Simulation summary

Within HSE06-D3(BJ)//r2SCAN+rVV10, the reaction SiH3* → SiH* + H2(g) (elimination from an adsorbed fragment; the group's H leaves with one of its own H atoms) at two bonded surface atoms (Si-SiH3 and Si-H) on otherwise H-passivated Si(110) surface (cell cross-section 1.25 nm² parallel to the surface) (remark: not checked against measurements; the saddle covers only part of the step) is found to have an activation barrier of 2.11 eV and a ΔE‡_overall, largest rise from any state to a subsequent one, desorption step included of 2.15 eV.
Within HSE06-D3(BJ)//r2SCAN+rVV10 with a CCSD(T) cluster correction, the etch step (*O)SiF3 + HF(g) → *OH + SiF4(g) (HF breaking the last Si-O back bond; once the site has reacted with 1 HF) on amorphous SiO2 with 4.1 × 10¹⁴ F atoms/cm² (Si site with initial Si-F bond lengths of 1.56, 1.57 and 1.57 Å and Si-O of 1.61 Å, cleavage of the 1.61 Å bond, 1.45 nm² surface cell) (remark: r2SCAN+rVV10 missed its lab check on barriers; one patch of a glass that a learned potential made; one site of one small amorphous model; the surface is metastable, as it has a lower form) is found to have an activation energy from the adsorbed state of 1.23 eV, a TS energy relative to isolated reactants of 1.03 eV and a backward activation energy Ea,b (adsorbed products as reference) of 1.45 eV.